DFT results

crystal	method	remark	adatom adsorption energy, E_ads = E(slab+atom) − E(slab) − E(atom) [eV]
single Ru adatom on Cu(100) covered by one pseudomorphic Ni layer	r2SCAN+rVV10	this method missed its lab check on metal adatoms; the adatom is metastable, as it's lower once it enters or rearranges the surface; the added element's arrangement is assumed	-5.248
a single Cu adatom on Ru(0001) under 1.5% of biaxial tension	r2SCAN+rVV10	this method missed its lab check on metal adatoms	-3.673